Simulation summary

## zinc blende CdS, substitutional Be impurity at the Cd site (Be_Cd), atoms exchanged with reservoirs of the pure elements
r2SCAN with HSE06 band edges results
remark: not checked against measurements
formation energy ΔE_f with the Fermi level at the center of the bandgap: -0.25 eV
lowest-formation-energy charge state at midgap: 0.00 e

## Al2SbAs in #115, substitutional Cl impurity at the Sb site (Cl_Sb), ordered compound, μ_i set to the pure elements
r2SCAN+rVV10 with HSE06 band edges results
remark: not checked against measurements
formation energy ΔE_f with the Fermi level at the center of the bandgap: -0.03 eV
lowest-formation-energy charge state at midgap: 0.00 e

## rhombohedral Bi2Te3 in R-3m, Pt on Bi's site, with the pure elements as reservoirs
DFT-HSE06 results
remark: a hybrid suits this metal reservoir poorly; not checked against measurements
formation energy ΔE_f with the Fermi level at the center of the bandgap: 0.38 eV
lowest-formation-energy charge state at midgap: 1 e
defect formation energy at the valence band maximum (q = +1): -0.06 eV
defect formation energy at the valence band maximum (q = -1): 1.22 eV

## HfSiO4 in #141, substitutional Se impurity at the O site (Se_O), atoms exchanged with reservoirs of the pure elements
rev-vdW-DF2 with HSE06 band edges results
remark: not checked against measurements
formation energy ΔE_f with the Fermi level at the center of the bandgap: 7.54 eV
lowest-formation-energy charge state at midgap: 0.00 e